First-principles data

At the r2SCAN+rVV10 level, Pnma ZrGe(010) on Fm-3m GeTe(110) shows a shortest distance across of 2.55 Å and an interface dipole of -1.02 eV.
At the r2SCAN+rVV10 level, P6/mmm AlB2(0001) on R-3 MgTiO3(0001) shows a shortest distance across of 2.92 Å and an interface dipole of 0.57 eV.
At the r2SCAN+rVV10 level, cubic BaMoO3(100)/hexagonal LiO(10-12) shows a shortest distance across of 1.75 Å and an interface dipole of -0.94 eV.
At the r2SCAN+rVV10 level, cubic Pt(100)/orthorhombic PdSe2(001) shows a shortest distance across of 2.36 Å and an interface dipole of 1.09 eV.